Computed values

According to r2SCAN+rVV10 with HSE06 band edges, Pt$_{\mathrm{W}}$ in 2H-WSe$_{2}$ (remark: spin-orbit coupling matters here, and is left out; less sure for a partly filled d or f shell; a charge may not be stable) has a transition level above valence band (-1/-2) of 1.36 eV and a transition level below conduction band (-1/-2) of 0.14 eV.
According to DFT (r2SCAN), Cu on B's site in zinc-blende BN (in its lowest form at each charge) (remark: not checked against measurements) has a transition level above valence band (0/-1) of 1.62 eV, a pressure coefficient of the transition level's height above the valence band (0/-1) of 4 meV/GPa and a pressure coefficient of the transition level's depth below the conduction band (0/-1) of 0 meV/GPa.
According to hybrid DFT (HSE06), Vac$_{\mathrm{Al}}$ in w-AlN (in its lowest form at each charge) (remark: not checked against measurements) has a transition level above valence band (-2/-3) of 2.85 eV, a pressure coefficient of the transition level's height above the valence band (-2/-3) of 9 meV/GPa and a pressure coefficient of the transition level's depth below the conduction band (-2/-3) of 35 meV/GPa.
At the DFT (r2SCAN) level, the F$_{\mathrm{O}}$-N$_{\mathrm{O}}$ complex in rutile SnO$_{2}$ [P4$_{2}$/mnm, #136] (in its lowest form at each charge) (remark: not checked against measurements) shows a transition level above valence band (+1/0) of 1.08 eV, a pressure coefficient of the transition level's height above the valence band (+1/0) of 0 meV/GPa and a pressure coefficient of the transition level's depth below the conduction band (+1/0) of 53 meV/GPa.
According to DD-r2SCAN, O$_{\mathrm{F}}$ in fluorite CaF$_{2}$ (in its lowest form at each charge) (remark: not checked against measurements) has a transition level above valence band (0/-1) of 6.91 eV, a pressure coefficient of the transition level's height above the valence band (0/-1) of 20 meV/GPa and a pressure coefficient of the transition level's depth below the conduction band (0/-1) of 51 meV/GPa.
At the DFT (r2SCAN) level, the Ge$_{\mathrm{Si}}$-Vac$_{\mathrm{N}}$ complex in β-Si$_{3}$N$_{4}$ (on the N site with 3 Si neighbours at a mean 1.73 Å, net spin 0 μB at charge +1 and 1 μB at charge 0, in a metastable form at charge +1) (remark: this method missed its lab check) shows a transition level above valence band (+1/0) of 1.93 eV and a transition level below conduction band (+1/0) of 3.06 eV.
At the r2SCAN+rVV10 with HSE06 band edges level, P$_{\mathrm{Mo}}$ in 2H-MoSe$_{2}$ [P6$_{3}$/mmc, #194] (remark: a less sure level; this method missed its lab check) shows a transition level above valence band (0/-1) of 0.51 eV and a transition level below conduction band (0/-1) of 0.88 eV.
According to DFT (r2SCAN), interstitial Cu in amorphous Ge$_{2}$As$_{3}$Se$_{5}$ (mean over cells' lowest sites) (remark: not checked against measurements; a learned potential made the glass; the guest binds to a flaw of the glass in some cells; charge or spin leaves the guest in some cells) has a transition level above valence band (+1/0) of 0.79 eV and a transition level above valence band (0/-1) of 0.92 eV.
According to hybrid DFT (HSE06), Cr on Zr's site in Pb2ZrTiO6 [R3m] (remark: less sure for a partly filled d or f shell; a charge may not be stable; the host's gap is unsure; this method missed its lab check) has a transition level above valence band (+2/+1) of 0.74 eV, a transition level below conduction band (+2/+1) of 3.19 eV, a transition level above valence band (+1/0) of 0.88 eV, a transition level below conduction band (+1/0) of 3.05 eV, a transition level above valence band (0/-1) of 0.96 eV and a transition level below conduction band (0/-1) of 2.97 eV.
According to HISS, Rh$_{\mathrm{Ga}}$ in wurtzite GaN [P6$_{3}$mc, #186] (net spin 0 μB at charge +2 and 1 μB at charge +1) (remark: this method missed its lab check) has a transition level above valence band (+2/+1) of 1.00 eV and a transition level below conduction band (+2/+1) of 3.06 eV.
At the DFT (r2SCAN) level, Cu$_{\mathrm{Si}}$ in 4H-SiC (on the hexagonal site of Si, net spin 1 μB at charge -2 and 0 μB at charge -3) (remark: this method missed its lab check) shows a transition level above valence band (-2/-3) of 2.36 eV and a transition level below conduction band (-2/-3) of 0.25 eV.
At the DFT (r2SCAN) level, the Zn$_{\mathrm{Si}}$-Ni$_{\mathrm{i}}$ complex in Si-I (net spin 2 μB at charge 0 and 1 μB at charge -1) (remark: the spin is unsure; this method missed its lab check) shows a transition level above valence band (0/-1) of 0.53 eV and a transition level below conduction band (0/-1) of 0.25 eV.
At the r2SCAN+rVV10 on r2SCAN geometries level, an extra La atom in fluorosilicate glass (SiOF) with 7% F (mean over cells' lowest sites) (remark: not checked against measurements; the glass is a bond-switching model) shows a transition level above valence band (+3/+1) of 2.35 eV and a transition level above valence band (+1/0) of 5.11 eV.
At the hybrid DFT (HSE06) level, Y on Sb's site in orthorhombic Sb2Se3 [Pnma] (on the 4c site with 6 Se neighbours at a mean 2.95 Å) (remark: the carriers may be the host's own; a charge may not be stable) shows a transition level above valence band (0/-2) of 1.35 eV and a transition level below conduction band (0/-2) of 0.11 eV.
At the hybrid DFT (HSE06) level, a substitutional nitrogen impurity (N_O) in amorphous In-Ga-Zn-O of composition In:Ga:Zn = 2:3:1 (at an O site originally bonded to Ga at 1.94 Å, Ga at 2.06 Å, In at 2.23 Å, In at 2.37 Å) (remark: a learned potential made the glass; not checked against measurements, and a related check on crystals missed; one site in one model) shows a transition level above valence band (+1/-1) of 1.73 eV.
At the DD-RSH-CAM level, Sb$_{\mathrm{Al}}$ in Al$_{7}$BN$_{8}$ [Cm, #8] (an ordered alloy, on the 4b site with 4 N neighbours at a mean 1.90 Å) (remark: the carriers may be the host's own; a charge may not be stable) shows a transition level above valence band (-2/-3) of 5.46 eV and a transition level below conduction band (-2/-3) of 0.46 eV.
According to hybrid DFT (HSE06), Ge on Sn's site in free-standing monolayer SnS (puckered) (remark: one charge is never the lowest in HSE06 (negative U); an unsure charge correction; such values missed their lab check) has a transition level above valence band (+2/+1) of 0.28 eV, a transition level below conduction band (+2/+1) of 1.95 eV and a transition level relative to the vacuum level (+2/+1) of -4.93 eV.
According to DD-RSH-CAM, Ta$_{\mathrm{Al}}$ in YAG (Y$_{3}$Al$_{5}$O$_{12}$) [Ia-3d, #230] (on the 16a site with 6 O neighbours at a mean 1.92 Å) (remark: spin-orbit coupling matters here, and is left out; less sure for a partly filled d or f shell; a charge may not be stable; the host's gap may be too wide) has a transition level above valence band (0/-1) of 7.26 eV and a transition level below conduction band (0/-1) of 0.83 eV.
At the DD-RSH-CAM level, Mo$_{\mathrm{As}}$ in monoclinic As$_{2}$Se$_{3}$ [P2$_{1}$/c, #14] (on the 4e site with 3 Se neighbours at a mean 2.43 Å) (remark: a lower state may be missing; less sure for a partly filled d or f shell; a charge may not be stable) shows a transition level above valence band (+2/+1) of 0.05 eV and a transition level below conduction band (+2/+1) of 2.14 eV.
According to PBEsol on r2SCAN geometries, an extra Bi atom in hydrogenated amorphous silicon carbonitride (SiCN:H) with 39% H (mean over cells' lowest sites) (remark: not checked against measurements; the glass is a bond-switching model) has a transition level above valence band (+2/+1) of 0.12 eV, a transition level above valence band (+1/0) of 0.95 eV and a transition level above valence band (0/-1) of 1.97 eV.
According to DD-RSH-CAM, As$_{\mathrm{N}}$ in YAl$_{3}$N$_{4}$ [Cm, #8] (an ordered alloy, on the 2a site with 4 Al neighbours at a mean 2.02 Å) (remark: a lower state may be missing; the carriers may be the host's own; a charge may not be stable) has a transition level above valence band (+4/+3) of 0.49 eV and a transition level below conduction band (+4/+3) of 3.77 eV.
At the DD-RSH-CAM level, H$_{\mathrm{i}}$ in rhombohedral MoS$_{2}$ (remark: a lower state may be missing; a charge may not be stable; not checked against measurements) shows a transition level above valence band (+1/0) of 0.91 eV, a transition level below conduction band (+1/0) of 0.47 eV, a transition level above valence band (0/-1) of 1.12 eV and a transition level below conduction band (0/-1) of 0.27 eV.
According to G₀W₀@r2SCAN + r2SCAN relaxation energies, Al$_{\mathrm{i}}$ in alpha-quartz GeO$_{2}$ [P3$_{1}$21, #152] (remark: a lower state may be missing; an unsure finite-size correction; the host's gap may be too narrow; the carriers probably lie mostly on the host's atoms; not converged with the cell's size; not checked against measurements) has a transition level above valence band (+3/+1) of 3.41 eV.
According to DFT (r2SCAN), Te$_{\mathrm{O}}$ in alpha-quartz SiO$_{2}$ [P3$_{2}$21, #154] (in its lowest form at each charge) (remark: not checked against measurements) has a transition level above valence band (+1/0) of 2.07 eV, a pressure coefficient of the transition level's height above the valence band (+1/0) of 93 meV/GPa and a pressure coefficient of the transition level's depth below the conduction band (+1/0) of 0 meV/GPa.